Calculated properties

Crystal, Space group, Theory, Remark, Result
Cs4Sr4AsPBi2, I4mm, DFT (PBEsol), doubtful, mean electronic relative permittivity 6.747; long-wavelength refractive index (mean over directions) 2.598
tetragonal TaAuAl, I4mm, PET-OMAD-S (machine-learned potential), -, volume 16.2 Å³ per atom